DFT results

When the aqueous conversion of [Ce(H3SiO4)(OH)(H2O)6]²⁺ (square antiprismatic, singlet, ligand bound by 1 O, protonated at O ×3) to [Ce(H3SiO4)(OH)(H2O)4]²⁺ (octahedral, singlet, ligand bound by 1 O, protonated at O ×3) (balanced by liquid water; ligand, in any protonation state: silicate) is calculated with r2SCAN-D4/SMD//B3LYP-D4 with no outer waters (remark: not checked against measurements), the standard Gibbs energy change (ΔG°, 25 °C) is 17.2 kJ mol⁻¹.
We ran DFT (PBEsol) on a perovskite cell of 8 SrZrO3 units with co-substitution of 1 Sr by Na and 1 O by F (minimum-energy configuration among those sampled, fully optimized, Pm symmetry, a ≤ b ≤ c in pseudocubic notation, monodomain, clamped-cell response at 0 K) (remark: not checked against measurements; the cell is polar, so this may be a frozen ferroelectric's response) and found that its large-signal permittivity along a over ±1 MV/cm is 36.9, its P(1 MV/cm) − P(0) along a in the stiffer sense is 3.18 μC/cm2 and its stored energy density at 1 MV/cm along a (stiffer field polarity) is 1.58 J/cm³.
When the gas-phase dissociative ionization e⁻ + TaCl4(hfac) → TaCl4⁺ + hfac + 2 e⁻ (hfac: hexafluoroacetylacetonato) is calculated with r2SCAN-D4//ωB97X-D3(BJ) (remark: not checked against measurements), the thermodynamic threshold (T = 0 K) is 11.33 eV.
When the point defect Ga_Ta in Aurivillius-phase strontium bismuth tantalate [Cmc21, no. 36] is calculated with HSE06 hybrid DFT, the shortest Ga–O separation, defect charge -2 is 1.93 angstrom and the distance of the Ga atom from the lattice site, charge -2 is 0.03 angstrom.